Computed values

[DFT (LDA)] WHfB2 (space group Amm2): electronic density of states near the Fermi level (within about 0.2 eV) = 0.170 states/eV per atom, average Fermi velocity = 4.952 10⁵ m/s
[DFT-PBE] Pt2Fe5Cu (space group Cmmm): electronic density of states near the Fermi level (within about 0.2 eV) = 0.817 states/eV per atom, near-EF spin polarization = -58.83 %, max. atomic spin moment ms = 2.793 Bohr magnetons
[vdW-DF-C09] SnAg (space group Pm-3m): electronic density of states near the Fermi level (within about 0.2 eV) = 0.348 states/eV per atom, average Fermi velocity = 12.24 10⁵ m/s, elastic tensor component C11 = 75.97 GPa, elastic tensor component C12 = 81.46 GPa
[DFT-PBEsol] R-phase bismuth iron oxide, uniaxial [0001] strain of +3%, laterally clamped (remark: not the ground state): electronic density of states near the Fermi level (within about 0.2 eV) = 0.631 states/eV per atom, near-EF spin polarization = -58.42 %, max. atomic spin moment ms = 2.923 Bohr magnetons; vs expt.: unstrained BiFeO3 (perovskite, R3c): ordered moment = 3.7 μB (for Fe, neutron diffraction)
[AM05] WP (space group Pnma), on the lattice of FeP: electronic density of states near the Fermi level (within about 0.2 eV) = 0.313 states/eV per atom
[DFT-PBE] WZrSe5 (space group I4mm): electronic density of states near the Fermi level (within about 0.2 eV) = 0.573 states/eV per atom
[DFT-r2SCAN] TiNi4Al (space group F-43m), -2.4% biaxial strain in the (001) plane, other dimensions held: electronic density of states near the Fermi level (within about 0.2 eV) = 0.745 states/eV per atom, strain energy Es = 20.98 meV atom⁻¹, ⟨σ∥⟩ (tension positive) = -11.97 GPa
[DFT-PBE] VHfSe4, nanosheet, uniaxial strain of -1% parallel to the shortest primitive vector: electronic density of states near the Fermi level (within about 0.2 eV) = 0.384 states/eV per atom, near-EF spin polarization = 73.45 %, max. atomic spin moment ms = 1.513 Bohr magnetons
[DFT-PBE] Al3TiO6 (space group R3): electronic density of states near the Fermi level (within about 0.2 eV) = 0.445 states/eV per atom, near-EF spin polarization = 100 %, max. atomic spin moment ms = 0.870 Bohr magnetons
[DFT-PBE] Ni4Si3Ge (space group Pm), -1.5% biaxial strain in the (001) plane: electronic density of states near the Fermi level (within about 0.2 eV) = 0.317 states/eV per atom, strain energy Es = 4.493 meV atom⁻¹, ⟨σ∥⟩ (tension positive) = -3.817 GPa
[WC] CdCuO2 (space group R3m): electronic density of states near the Fermi level (within about 0.2 eV) = 0.759 states/eV per atom, average Fermi velocity = 2.052 10⁵ m/s, max. atomic spin moment ms = 0.001 Bohr magnetons
[r2SCAN+D3(BJ)] Cd5ZnP2BiAs (space group Amm2): electronic density of states near the Fermi level (within about 0.2 eV) = 0.065 states/eV per atom
[SCAN] Sn8PdPt (space group C222), +1% uniaxial deformation along [100]: electronic density of states near the Fermi level (within about 0.2 eV) = 0.318 states/eV per atom
[DFT-PBE] Al4NiRh2Ir (space group Pmm2): electronic density of states near the Fermi level (within about 0.2 eV) = 0.416 states/eV per atom
[MS2] sodium iron arsenide (space group P4/nmm): electronic density of states near the Fermi level (within about 0.2 eV) = 0.467 states/eV per atom
[DFT-r2SCAN] Hf3Zr2N5 (space group I4/mmm), +6.75% shear strain between [100] and [001]: electronic density of states near the Fermi level (within about 0.2 eV) = 0.286 states/eV per atom